r2SCAN run on Mn2CoSn in F-43m, -1.2% uniaxial strain along [111] finished: DOS near EF (about ±0.2 eV) = 0.252 states/eV per atom, average Fermi velocity = 6.957 10⁵ m/s, spin polarization near the Fermi level = 29.73 %, largest single-site spin moment (m_max) = 3.909 Bohr magnetons, energy relative to the unstrained structure = 1.356 meV per atom, axial stress under uniaxial loading (tensile positive) = -2.526 GPa
vdW-DF-cx run on tetragonal CuIn2Pd5 in I4/mmm (remark: doubtful) finished: DOS near EF (about ±0.2 eV) = 0.439 states/eV per atom
PBEsol run on trigonal RuK2O2F in P-3m1 finished: DOS near EF (about ±0.2 eV) = 0.582 states/eV per atom, spin polarization near the Fermi level = -30.33 %, GH = 45.69 GPa, modulus of elasticity (Hill average) = 118.0 GPa, elastic stiffness constant C11 = 171.0 GPa, elastic stiffness constant C12 = 74.21 GPa
r²SCAN+D3(BJ)+SOC run on TiZnBi in I4/mmm finished: DOS near EF (about ±0.2 eV) = 0.573 states/eV per atom
LDA run on Ba2GaAl in R3m, +4.5% biaxial strain in the (0001) plane, other dimensions held finished: DOS near EF (about ±0.2 eV) = 0.811 states/eV per atom, average Fermi velocity = 2.384 10⁵ m/s, energy relative to the unstrained structure = 30.88 meV per atom, average in-plane stress (tensile positive) = 2.619 GPa
PBEsol run on tetragonal CoAg2SiO4 in I-42m finished: DOS near EF (about ±0.2 eV) = 0.202 states/eV per atom, spin polarization near the Fermi level = -85.71 %, largest single-site spin moment (m_max) = 2.453 Bohr magnetons
LDA run on tetragonal PbSiAs2 in I-42d finished: DOS near EF (about ±0.2 eV) = 0.049 states/eV per atom
LDA run on tetragonal Ni2PdHfGe2 in P4mm finished: DOS near EF (about ±0.2 eV) = 0.996 states/eV per atom
optB86b-vdW run on W2Si in I4/mcm finished: DOS near EF (about ±0.2 eV) = 0.600 states/eV per atom
optB88-vdW run on rhombohedral PdNb2C in R-3m finished: DOS near EF (about ±0.2 eV) = 0.700 states/eV per atom, average Fermi velocity = 3.980 10⁵ m/s
WC run on Co2NiRu5 in I4/mmm finished: DOS near EF (about ±0.2 eV) = 1.325 states/eV per atom, spin polarization near the Fermi level = 1.26 %, largest single-site spin moment (m_max) = 0.759 Bohr magnetons
HSE06 run on cubic InLa7 in Fm-3m finished: DOS near EF (about ±0.2 eV) = 1.123 states/eV per atom, GH = 12.58 GPa, modulus of elasticity (Hill average) = 32.83 GPa, elastic stiffness constant C11 = 35.17 GPa, elastic stiffness constant C12 = 24.42 GPa, elastic stiffness constant C44 = 21.97 GPa
vdW-DF3-opt1 run on trigonal Nb4Ta2C3 in P-3m1 finished: DOS near EF (about ±0.2 eV) = 0.329 states/eV per atom
r2SCAN run on hexagonal MoHf2Ta2P5 in P-6m2, lattice parameters set to Ta2Nb2MoP5 values finished: DOS near EF (about ±0.2 eV) = 0.554 states/eV per atom
r²SCAN+rVV10 run on orthorhombic NiRhYLa in Amm2 finished: DOS near EF (about ±0.2 eV) = 0.602 states/eV per atom, average Fermi velocity = 4.260 10⁵ m/s
HSE06 run on cubic LaAl in Pm-3m, lattice parameters set to MgLa values finished: DOS near EF (about ±0.2 eV) = 0.325 states/eV per atom, average Fermi velocity = 5.727 10⁵ m/s